DFT-PBEsol run on orthorhombic ZnGeN₂, (100) facet, 13.6 Å thick layer finished: E_vac − E_CBM = 4.4 eV
DFT-r2SCAN run on GeSb2Se4 in R3m, sheet, 1 layer (remark: doubtful) finished: E_vac − E_CBM = 4.7 eV
DFT (LDA) run on rhombohedral In₂Al₃P₄As in R3m, (112̄0) facet, 8.0 Å thick layer finished: E_vac − E_CBM = 4.2 eV
vdW-DF-cx run on InGaZnO4 in R3m, (11-20) surface, 6.6 Å film finished: E_vac − E_CBM = 4.8 eV